DFT results

Crystal; Symmetry; System; Method; Remark; Result; measured
ZrPtP2F2; #6; -; rev-vdW-DF2; -; cell volume per atom 19 A^3/atom; -
HfSe2; P-3m1; Sb substituting for Se, under -3% of biaxial strain in the (0001) plane, 1 in 18; PBE+D3(BJ); -; "unit-cell edge length a 3.604 Å; cell parameter along the c axis 6.129 Å; average bond length at the dopant site (3 nearest neighbors) 2.895 Å; volume change per atom -0.229 %"; -
Bi2Te3; R-3m; sheet, 2 layers; HSE06@PBE; -; electron affinity 4.2 eV; Bi2Te3 (R-3m): electron affinity 5.2 eV
Cu2GaBS4; I-4; (100) surface, 5.1 Å film; PBEsol; -; "average nearest-neighbor distance 2.000 Å; vertical distance between the film's topmost and bottommost nuclei 5.597 Å; minimum distance between any two atoms 1.736 Å"; -
In2ScAlN4 (indium scandium aluminum nitride); #8; (010)-oriented surface, 8.6 Å thick film; r²SCAN; -; ionization potential 5.0 eV; -
Ca2F3Cl (11-20) surface; #160; 3.9 Å thick film; WC; doubtful: it includes the strain energy of another functional's geometry; surface energy per unit area 0.5 J m-2; -
PbSiCS; #160; -; PBEsol+D3; without LO-TO splitting; top zone-centre optical mode 967 1/cm; -
Ti3NbCN3; R3m; -; revPBE; doubtful: it includes the strain energy of another functional's geometry; formation energy per atom -1.4 eV/atom; -
nitratine (NaNO3); -; neutral vacancy on the nitrogen sublattice, 30-atom supercell, elemental reference states; r²SCAN; -; formation enthalpy 3.0 eV; -
SrGa2In2; Imm2; (010) surface, 7.3 Å film; PBE; -; WF 3.8 eV; -
ilmenite CdSnO3; R-3; (11-20) surface, 5.5 Å film; revPBE; doubtful: it includes the strain energy of another functional's geometry; surface energy per unit area 0.8 J m-2; -
TiTaC2 (titanium tantalum carbide); #166; sulfur substituting for carbon, 25% S-doped; WC; -; N(E) within ~0.4 eV of E_F 0.556 states/eV per atom; -
BaSr4O5 (barium strontium oxide); #71; (010)-oriented surface, 5.2 Å thick film; MACE-MPA-0+D3(BJ) (machine-learned potential); -; surface energy per unit area 0.6 J m-2; -
monoclinic As2Se3; P21/c; sheet, 2 layers; PBE+D3(BJ); -; electron affinity 4.0 eV; -
Ti2Ni2AlSb (titanium nickel aluminum antimonide); #160; neutral nickel-on-titanium antisite defect (site 2 of 2), calculated in a cell of 24 atoms; PBEsol; doubtful: the moment doesn't fit the electron count, so bands are partly filled on this k-mesh; "total magnetic moment per cell 1.753 μB; maximum spin magnetic moment on a single atom 0.520 μB"; -
orthorhombic NiGe (100) surface; #62; 8.0 Å thick film; PBEsol; -; "average nearest-neighbor distance 2.347 Å; vertical distance between the film's topmost and bottommost nuclei 7.187 Å; minimum distance between any two atoms 2.309 Å"; -